VInBiF6 (P3)
functional: r2SCAN meta-GGA
remark: doubtful: two programs disagree under PBEsol
unit-cell parameter c: 4.850 angstrom

Ag2Ga2GeO6 (C2/m), at a pressure of 12 GPa
functional: PET-OMAD-S (machine-learned potential)
remark: without LO-TO splitting
highest phonon wavenumber at q = 0 (without LO–TO splitting): 643 1/cm

Cd3SSe4Zn2 (Imm2), (001) biaxial strain, ε = +0.75%
functional: PET-OMAD-S+D3(BJ) (machine-learned potential)
total energy per atom referenced to zero strain: 0.440 meV/atom
average in-plane normal stress (+ tensile, − compressive): 0.381 GPa

AlIn3N4 (P-43m), (001) biaxial strain, ε = +2%
functional: GFN1-xTB (tight binding)
mean atomic volume: 16 Å3/atom

ZnCd3SeTe3 (R3m)
functional: DFT (PBEsol)
E_f: -0.4 eV atom⁻¹

indium phosphate (InPO4) (I41/amd)
functional: r2SCAN meta-GGA
elastic stiffness c13: 133.9 GPa
elastic stiffness c33: 415.7 GPa
elastic stiffness c44: 76.91 GPa
Poisson's ratio (Voigt–Reuss–Hill average): 0.316
longitudinal acoustic velocity (polycrystalline average): 6.943 km/s
isotropic aggregate VS: 3.600 km/s

Sn4SeTe3 (Pmmm)
functional: r2SCAN meta-GGA
E_f: -0.3 eV atom⁻¹

InS2Ta (P-6m2), +2.4% axial strain in the [0001] direction
functional: TPSS
mean atomic volume: 21 Å3/atom

Sc2GeSe (C2/m)
functional: DFT (PBEsol)
mean atomic volume: 20 Å3/atom

BCuS2 (I-42d), (100) biaxial strain, ε = +0.75%
functional: r2SCAN-L
total energy per atom referenced to zero strain: 0.749 meV/atom
average in-plane normal stress (+ tensile, − compressive): 1.319 GPa

PtSiTi (F-43m)
functional: DD-RSH-CAM
theoretical energy gap: 1.5 eV

MgNY2 (P63/mmc)
functional: PET-OMat-S (machine-learned potential)
Voigt–Reuss–Hill shear modulus: 28.14 GPa
polycrystalline Young's modulus (Hill): 72.34 GPa
elastic stiffness c11: 120.9 GPa
elastic stiffness c12: 35.32 GPa
elastic stiffness c13: 22.05 GPa
elastic stiffness c33: 107.5 GPa

Hf2Pd2V (I4/mmm)
functional: r2SCAN meta-GGA
net magnetic moment μ: 0.6 μ_B/atom

In4MgO8Zn (F-43m), -2.25% axial strain in the [111] direction
functional: r2SCANh+SOC
theoretical energy gap: 3.0 eV

AlNaSe2 (I-42d)
functional: DD-RSH-CAM
theoretical energy gap: 4.5 eV

Ga2HfPd (P4/mmm)
functional: SevenNet-0 (machine-learned potential)
elastic stiffness c44: 46.58 GPa
Poisson's ratio (Voigt–Reuss–Hill average): 0.374
longitudinal acoustic velocity (polycrystalline average): 4.014 km/s
isotropic aggregate VS: 1.799 km/s
Debye temperature derived from elastic moduli: 236.0 K

Ba2CdCu (R3m), on the lattice of Ba2AgCu
functional: TASK
theoretical energy gap: 0.0 eV

As5Ga4In2P (P3m1)
functional: r2SCAN+SOC
mean atomic volume: 24 Å3/atom

rocksalt scandium nitride, (110) biaxial strain, ε = -1.5%
functional: PET-OMat-S (machine-learned potential)
total energy per atom referenced to zero strain: 7.601 meV/atom
average in-plane normal stress (+ tensile, − compressive): -7.161 GPa

PtPd2Li (P4/mmm)
functional: HSE06 hybrid DFT
E_f: -0.4 eV atom⁻¹

vanadium ditelluride (VTe2) (P-6m2), (0001) biaxial strain, ε = -1%
functional: HSE06 hybrid DFT
net magnetic moment μ: 0.3 μ_B/atom

Ca3Y (Pm-3m)
functional: r2SCAN meta-GGA
density: 2.154 g/cm³
mean nearest-neighbour (NN) spacing: 3.848 angstrom
a-axis lattice constant: 5.442 angstrom
average distance from the Ca site to its 12 nearest neighbors: 3.848 angstrom

AuLaO2 (P21/m)
functional: MACE-MPA-0 (machine-learned potential)
highest phonon frequency at q = 0 for the cell used in the calculation: 589.4 1/cm

NaICl2 (P63/mmc)
functional: DD-r2SCANH
theoretical direct band gap: 3.828 eV

Cl3InTl (R3), (0001) biaxial strain, ε = +1.5%
functional: DFT (PBEsol)
static εr: 15

O2Y (C2/m)
functional: r2SCAN meta-GGA
Debye temperature derived from elastic moduli: 448.1 K

AgBr6GeTl (P312)
functional: HSE06 hybrid DFT
elastic stiffness c13: 8.91 GPa
elastic stiffness c33: 13.84 GPa
elastic stiffness c44: 5.33 GPa
Poisson's ratio (Voigt–Reuss–Hill average): 0.364
longitudinal acoustic velocity (polycrystalline average): 2.040 km/s
isotropic aggregate VS: 0.943 km/s

BeCdSe2 (Cm), at 1 GPa
functional: PET-OMAD-S+D3(BJ) (machine-learned potential)
mean atomic volume: 21 Å3/atom

GaMoNbSc (P4mm), (110) biaxial strain, ε = +1%
functional: optB88-vdW
mean atomic volume: 18 Å3/atom

Hf3IrRu2 (P4/mmm)
functional: SCAN+rVV10
remark: doubtful: it includes the strain energy of another functional's geometry
E_f: -1.0 eV atom⁻¹

As2InP2Sb3 (Cm)
functional: DFT (PBEsol)
theoretical energy gap: 0.0 eV

Ag2Cu6Ge (Imm2)
functional: SevenNet-0 (machine-learned potential)
bulk modulus B0: 113 GPa